DFT results

Formula  System  Functional  Average length of the stretching bonds [Å]  Bond-parallel Cartesian force constant k∥ between the two bonded atoms [eV/Å²]  Participation of the named motion in the band [%]
hydroxylated (101) face of α-cristobalite SiO₂ with 4.9 OH nm⁻² present as single silanols  band of the Si-O stretch of OH bonded to Si (mixed with the motion of the slab's own bonds; bend of OH bonded to Si; the higher in wavenumber of 2 such; 3 modes per cell) at the reacting site before the step O-SiMe3* + [AlMe2(OiPr)]2 → O-Al2Me3(OiPr)2* + SiMe4 (earlier: SiMe3(NMe2) binds at O-H and loses NMe2 as HNMe2), cell area 1.6 nm²  r2SCAN+rVV10  1.626  27.0  54